DFT results

Calculations on Ca$_4$SiI$_2$Br$_2$ in P$\bar{4}$2m with HSE06 (remark: doubtful: it includes the strain energy of another functional's geometry) yield an enthalpy of mixing ΔH$_{mix}$ from the P$\bar{4}$3m end members Ca$_4$SiBr$_4$ and Ca$_4$SiI$_4$ of 0.205 meV atom⁻¹.